Computed values

## GaCuSc4 (#8)
DFT (r2SCAN) results
electrons per atom (filled shells, Ga 4p): 2.8
band centre from the Fermi level (filled shells, Ga 4p): -2.08 eV

## uranium diboride (#191)
DFT (r2SCAN) results
bulk modulus: 205 GPa
measured: bulk modulus = 216 GPa

## dolomite-type CaCoC2O6
r2SCAN+U shifted to the HSE06 gap results
onset of direct absorption at 1 per μm: 5.39 eV
calculated onset above band gap: 0.71 eV
onset of direct absorption at 10 per μm: 6.77 eV
direct absorption at 589 nm: 0.00 per μm
efficiency of an ideal solar cell 0.5 μm thick by direct absorption: 0.0 %

## PtRuNb14 (#65), Ru-99 Mossbauer data
DFT (r2SCAN) results
isomer shift against Ru metal (Ru): 0.05 mm/s
quadrupole coupling (Ru): 0.96 mm/s
field gradient Vzz (Ru): 12.4 ×10²¹ V/m²
field gradient's asymmetry (Ru): 0.33